{"compound": "bare Ru(0001)", "system": "C atom (in C5H5Ru; bonded to H, 2 C and Ru; one of 5 alike) of the adsorbed product of the step RuCp2 → Ru(C5H5)* + C5H5*, coverage 0.99 per nm²", "method": "PBEsol ΔSCF on r2SCAN+rVV10 geometries", "remark": "its lab check passed, but had no case like this; the product may have lower forms", "BE(C 1s) relative to the Fermi edge with single-line experimental calibration [eV]": 284.58}
{"compound": "(011) crystal face of the non-centrosymmetric orthorhombic Pca2_1 polymorph of Hf0.5Zr0.5O2", "system": "polar axis c, with water at a chemical potential of -1.5 eV from a free molecule's energy at 0 K, lowest termination found, mean of both sides, with H⁺ taken off on the polarization's positive face and H⁺ added on its negative one", "method": "r2SCAN+rVV10", "remark": "not checked against measurements", "water coverage [H2O per nm²]": 2.7}